DFT results

With r²SCAN, we obtain for Zr₃O₃N₂ (No. 8) a maximum thickness-shear electromechanical coupling coefficient k² of 0.3 %, a highest e31,f under substrate clamping of 0.29 C m⁻² and a max. energy harvesting FoM of 0.7 GPa.
Calculations on Y₄O₄S₃ (No. 38) with r²SCAN yield a maximum thickness-shear electromechanical coupling coefficient k² of 2.0 %, a highest e31,f under substrate clamping of 0.43 C m⁻² and a max. energy harvesting FoM of 1.1 GPa.
Calculations on MnFe(PO₄)₂ (No. 26) with r²SCAN+U and HSE06 yield a maximum thickness-shear electromechanical coupling coefficient k² of 2.2 %, a highest e31,f under substrate clamping of 0.29 C m⁻² and a max. energy harvesting FoM of 0.83 GPa.
Calculations on α-magnesium silver antimonide with r²SCAN yield a maximum thickness-shear electromechanical coupling coefficient k² of 0.5 %, a highest e31,f under substrate clamping of 0.23 C m⁻² and a max. energy harvesting FoM of 0.18 GPa.
With r²SCAN, we obtain for Yb₄OCl₆ (No. 186) a maximum thickness-shear electromechanical coupling coefficient k² of 0.2 %, a highest e31,f under substrate clamping of 0.08 C m⁻² and a max. energy harvesting FoM of 0.08 GPa.
With r²SCAN, we obtain for Ca₄MgAl₂Si₃O₁₄ (No. 1) a maximum thickness-shear electromechanical coupling coefficient k² of 2.5 %, a highest e31,f under substrate clamping of 0.52 C m⁻² and a max. energy harvesting FoM of 2.7 GPa.
Calculations on chalcopyrite lithium indium ditelluride with r²SCAN+rVV10 and r²SCAN yield a maximum thickness-shear electromechanical coupling coefficient k² of 0.3 %, a highest e31,f under substrate clamping of 0.07 C m⁻² and a max. energy harvesting FoM of 0.05 GPa.
With r²SCAN, we obtain for ZnAlON (No. 26) a maximum thickness-shear electromechanical coupling coefficient k² of 4.1 %, a highest e31,f under substrate clamping of 1.05 C m⁻² and a max. energy harvesting FoM of 11.5 GPa.
Calculations on CuAlTeSe (Cc) with r²SCAN yield a maximum thickness-shear electromechanical coupling coefficient k² of 0.0 %, a highest e31,f under substrate clamping of 0.05 C m⁻² and a max. energy harvesting FoM of 0 GPa.
With r²SCAN, we obtain for Y₆MgSi₂S₁₄ (No. 143) a maximum thickness-shear electromechanical coupling coefficient k² of 20.7 %, a highest e31,f under substrate clamping of 1.65 C m⁻² and a max. energy harvesting FoM of 13.0 GPa.
With r²SCAN+rVV10 and r²SCAN, we obtain for BaAu₂SnSe₃S (No. 1) a maximum thickness-shear electromechanical coupling coefficient k² of 1.8 %, a highest e31,f under substrate clamping of 0.28 C m⁻² and a max. energy harvesting FoM of 0.56 GPa.
Calculations on K3TaF8 (P63mc) with r²SCAN yield a maximum thickness-shear electromechanical coupling coefficient k² of 4.6 %, a highest e31,f under substrate clamping of 0.26 C m⁻² and a max. energy harvesting FoM of 1.2 GPa.